Calculated properties

Task: estimate the r²SCAN result for Ag$_{3}$Cu$_{2}$NiSn$_{2}$ [No. 25] ((001) plane strained biaxially by -1.5%) (remark: doubtful).
Answer: minimum distance from Cu to its nearest neighbors 2.637 Å and longest Cu–X distance (X = first-shell neighbor) 3.118 Å

Task: estimate the r²SCAN result for HfZr2N3 [Cm] (-1.2% uniaxial strain along [001]).
Answer: volume 11.8 Å^3/atom

Q: What does GGA-PBE give for a sheet of MgHgCl4?
A: The EA is 5.04 eV.

Task: estimate the GGA-PBE result for LiAg$_{2}$Tl [No. 139] (remark: doubtful).
Answer: Fermi velocity averaged over the Fermi surface 10.73 10⁵ m/s

Task: estimate the GGA-PBEsol result for AlRu [No. 221] (fixed AlNi cell).
Answer: average DOS within approximately ±0.2 eV of the Fermi level 0.658 states/eV per atom and Fermi velocity averaged over the Fermi surface 6.489 10⁵ m/s

Q: What does PET-OMat-S (machine-learned potential) give for umangite (Cu$_{3}$Se$_{2}$) (+4.5% [001]/[110] shear strain)?
A: The ΔE vs. the undeformed cell is 3.030 meV atom⁻¹ and the shear stress τ is 1.190 GPa.

Task: estimate the DFT-LDA result for GaAlB2N4 [Cm].
Answer: m$_{h}$* (harmonic average over directions) 0.691 m_e

Q: What does optB86b-vdW give for Be [No. 194] ((0001) plane strained biaxially by -0.8%)?
A: The average DOS within approximately ±0.2 eV of the Fermi level is 0.066 states/eV per atom, the ΔE vs. the undeformed cell is 1.103 meV atom⁻¹ and the mean biaxial stress (tension positive) is -2.741 GPa.

Task: estimate the HSE result for a nanosheet of ScBCO.
Answer: calculated E$_{gap}$ 1.20 eV

Task: estimate the GGA-PBE result for NaBiS2 [I41/amd].
Answer: volume 23.9 Å^3/atom

Q: What does GGA-PBEsol give for a nanosheet of ordered W$_{0.5}$Mo$_{0.5}$S$_{2}$ (uniaxial strain ε$_{yy}$ = +1%, y in-plane and ⊥ shortest lattice vector)?
A: The lateral strain ε$_{lat}$ (in-plane) is -0.209 %.

Q: What does GGA-PBEsol give for a nanosheet of As$_{2}$Se$_{3}$?
A: The EA is 4.44 eV.